Simulation summary

Crystal & Symmetry & System & Functional & Remark & Result \\
\hline
TiWMo₂Co₁₂ & P6̄m2 & - & EAM (force field) & - & lowest zone-center optical phonon frequency (negative if imaginary) -66.07 cm-1 \\
C2F3N & P21/c & at 1.5 GPa & r2SCAN+D3(BJ) & doubtful & CBM effective mass 2.99 mₑ \\